At the DFT (r2SCAN) level, Ti6NiSbH in Pmm2 shows a maximum phonon frequency ω_max at the Gamma point (no NAC) of 1519 cm^-1, a lowest optic-mode frequency ω_opt,min of 101 cm^-1 and an in-phase vibration frequency of H and its periodic replicas of 1303 cm^-1.

According to hybrid DFT (HSE06), CsSmSe2 in R-3m (remark: 4f levels left out) has a computed bandgap energy of 2.53 eV.

When CsGeI3 (R3m) is measured, the band gap is 1.63 eV. At the HSE06 with spin-orbit coupling level, CsGeI3 in Amm2 shows a single-axis share of the spin texture at the conduction band minimum in HSE06 of 99 %, a HSE06 spin splitting at the conduction band minimum of 97 meV, a bandgap calculated using HSE06 with SOC of 0.92 eV, a HSE06 spin-splitting energy ΔE at the VBM of 0.000 meV, an αR (CBM, HSE06) of 2.15 eV Å and a Rashba parameter at the valence band maximum (HSE06) of 0.02 eV Å.

According to r2SCAN+rVV10, LaICl2 in P21/m has a formation enthalpy of -2.51 eV atom⁻¹.

According to PBEsol, quasi-harmonic to first order, BaAu4Cd2 in Pnnm has a direction-averaged linear CTE at room temperature from PBEsol of 17.3 ppm/K, a mean linear CTE (300–1000 K, PBEsol) of 17.6 ppm/K, a thermodynamic Gruneisen parameter γth from PBEsol at room temperature of 2.33 and a (∂P/∂T)_V at room temperature from PBEsol of 4.35 MPa/K.

At the r2SCAN+rVV10 level, Ti(SCN)2Cl2 in P-1 shows a static dielectric constant ε0 of 20.0.

At the DFT (r2SCAN) level, HfCo3BeB in P-6m2 shows a formation enthalpy of -0.35 eV atom⁻¹.

According to DFT (r2SCAN), UBe16C9 in P63/mmc (remark: the magnetic order is undecided) has a net spin moment of 0.06 Bohr magnetons per atom.

Experiment gives HfC (Fm-3m) a formation enthalpy of -52.3 kcal/mol (298 K). According to DFT (r2SCAN), rocksalt HfC in Fm-3m has a formation enthalpy of -1.10 eV atom⁻¹.

At the r2SCAN+rVV10 level, CuIn5S8 in F-43m shows a V/N of 21.8 Å³/atom.

At the DFT (PBEsol) level, Li2MgIn in Fm-3m shows an Allen–Dynes logarithmic average frequency of 14.7 meV, an intrinsic London penetration depth of 35 nm, a superconducting coherence length in the clean limit of 5993 nm and a λ × mean-squared phonon energy of 210 meV².

According to hybrid DFT (HSE06), TcAsS in P-1 has a computed bandgap energy of 0.00 eV.

At the DFT (r2SCAN) level, Li4Ca3(CO3)5 in R32 shows a net spin moment of 0.00 Bohr magnetons per atom.

According to hybrid DFT (HSE06), LaSBr in P21/c has a computed lowest direct bandgap of 3.75 eV.

At the hybrid DFT (HSE06) level, K2In2Al3F13 in P-1 shows a computed bandgap energy of 3.01 eV.

At the DFT (PBEsol) level, CaCu2Si in P63/mmc (wavelength: 555, thickness: 10) shows a lowest plasma energy ħω_p over all polarisations of 3.72 eV, an ωp,mid/ωp,max (principal values) of 1, a R at 555 nm of 49 %, a localized surface plasmon resonance quality factor −ε1/ε2 at 555 nm of 0.27, a CIELAB lightness of 76 and a CIE a* of 5.